Calculated properties

[r2SCAN meta-GGA] Cs2GdGaO4 [I-4]: calculated density = 5.49 g cm⁻³, E_compound − E_competing phases = 40 meV/atom, atomisation energy per atom = 4.81 eV/atom
[r2SCAN meta-GGA] Th2CN [I41/amd]: calculated density = 11.06 g cm⁻³, atomisation energy per atom = 7.17 eV/atom, density of states at the Fermi level = 0.33 per eV per atom
[r2SCAN meta-GGA] PdTlPb6 [I4/m]: calculated density = 11.10 g cm⁻³, atomisation energy per atom = 2.95 eV/atom, density of states at the Fermi level = 0.47 per eV per atom
[r2SCAN+rVV10] SrZnSn [P63/mmc]: calculated density = 5.43 g cm⁻³, E_compound − E_competing phases = -41 meV/atom, atomisation energy per atom = 2.99 eV/atom, density of states at the Fermi level = 0.13 per eV per atom
[r2SCAN+U] TiWCl6 [C2]: calculated density = 3.57 g cm⁻³, E_compound − E_competing phases = 6 meV/atom
[r2SCAN meta-GGA] Na2ZnSnS4 [I-42m]: calculated density = 3.00 g cm⁻³, E_compound − E_competing phases = 73 meV/atom, atomisation energy per atom = 3.29 eV/atom
[r2SCAN meta-GGA] rock-salt BaTe [Fm-3m]: calculated density = 4.99 g cm⁻³, E_compound − E_competing phases = -312 meV/atom, atomisation energy per atom = 4.27 eV/atom [experiment: density = 5.13 g/cm³ (298 K), cohesive energy = 707 kJ/mol, or 3.66 eV per atom (heats of formation)]
[r2SCAN+U+rVV10] Mo3SeBr7 [P3m1]: calculated density = 5.01 g cm⁻³, E_compound − E_competing phases = 10 meV/atom